Calculated properties

[HSE06 hybrid DFT] amorphous HfO2 film on amorphous In2O3, O atom (bonded to 3 Hf at 2.08 to 2.48 Å and 1 In at 2.21 Å; 2.4 Å into the amorphous HfO2 from the interface) in a stack (remark: one small model of the interface): intrinsic-atomic-orbital (IAO) charge of O (ground state) = -0.80 e
[HSE06 hybrid DFT] rhombohedral indium gallium zinc oxide (R3m), Ar_{i} center: distance from the Ar atom to its nearest neighbour, Zn (charge +2) = 2.42 Å, distance from the Ar atom to its nearest neighbour, Zn (charge 0) = 2.34 Å